{"compound": "Hf2Si3S", "space_group": "Cmcm", "method": "r2SCAN", "volume [Å³/atom]": 16}
{"compound": "Ag3AuIn2(SO4)6", "space_group": "P-1", "method": "r2SCANh", "volume [Å³/atom]": 14}
{"compound": "W2CrZn3Al6", "space_group": "P21/m", "method": "r2SCAN+rVV10", "volume [Å³/atom]": 14}
{"compound": "Ni4Al3Si", "space_group": "P-3m1", "method": "r2SCAN", "volume [Å³/atom]": 12}
{"compound": "Re2O5 (dirhenium pentoxide)", "space_group": "C2/c", "system": "spin-unpolarized", "method": "r2SCAN", "volume [Å³/atom]": 11}
{"compound": "Pt2In3", "space_group": "P3m1", "method": "r2SCAN", "volume [Å³/atom]": 20}
{"compound": "NaLaCo2O5", "space_group": "P21/m", "method": "r2SCAN+U", "volume [Å³/atom]": 11}
{"compound": "TlGa5(OH)6F12", "space_group": "P-1", "method": "r2SCAN", "volume [Å³/atom]": 10}